DFT results

At the r2SCAN level, a (201) slab of ZrCoGe (Pnma) shows a work function of 3.86 eV.
According to r2SCAN, ZnMoN2 (P63/mmc) has a density of 8.05 g/cm³, an energy above competing phases of 22 meV/atom and a cohesive energy of 4.59 eV/atom.
At the r2SCAN level, CaGdSc4O8 (Pmn2_1) shows a shear modulus of 91 GPa and a Young's modulus of 230 GPa.
According to a learned potential, on a structure that the potential relaxed and DFT didn't, Ni5Si8 (Pm-3m) has a volume by a learned potential, on a structure that it relaxed and DFT didn't of 12.52 Å³ per atom, a formation energy by a learned potential, on a structure that it relaxed and DFT didn't of -0.242 eV per atom and an energy above rivals by a learned potential, on a structure that it relaxed and DFT didn't of 126 meV per atom.
According to r2SCAN+rVV10, Mg3In2Sn3As8 (P-42m) has a bulk modulus of 55 GPa.
According to r2SCAN, Li7Sr8Mg3Ga8Al14N31 (P1) has a volume of 12.1 Å³ per atom.
At the r2SCAN level, Zr2Mo3C5 (P6_3/mmc) shows a density of 7.88 g/cm³, an energy above competing phases of 55 meV/atom, a cohesive energy of 7.07 eV/atom and a states at Fermi level of 0.25 per eV per atom.
At the HSE06 level, ordered Hg0.75Zn0.25Se (I-42m) shows a calculated least direct gap of 0.35 eV, a calculated band gap with spin-orbit coupling of 0.22 eV, a density of 7.37 g/cm³ and an energy above competing phases of 7 meV/atom.